Mo2Pd3 (Cmcm) | EAM (force field) | incompressibility: 147 GPa
CrNbS4 (Cmmm), ↑↓↑↓ spin stacking of (001) planes | revPBE | magnetic moment per atom: 0.0 μB/atom